Crystal; Space group; Theory; Bulk modulus [GPa]; measured
monoclinic barium diselenide (BaSe2); #15; r2SCAN+rVV10; 35; -
L21 Co2ZnGe; -; r2SCAN; 187; -
BiSc6Te5; C2/m; r2SCAN+rVV10; 69; -
MgCoAl4; Pmma; r2SCAN; 94; -
NaCl-type thorium mononitride; -; PBEsol; 193; bulk modulus = 175 GPa (298 K)
delafossite copper indium oxide; -; r2SCAN; 140; -
rhombohedral YGaO3; #148; r2SCAN; 179; -
tetragonal W2FeB2; #127; r2SCAN; 318; -
triclinic Zn4Cr3V(P2O7)4; #1; r2SCAN+U; 114; -
orthorhombic Ba3Pt4Bi4; #71; r2SCAN; 65; -
tetragonal ordered W0.5Mo0.5Si2; #123; r2SCAN; 227; -
Cd2SnO4; Pbam; r2SCAN+rVV10; 161; -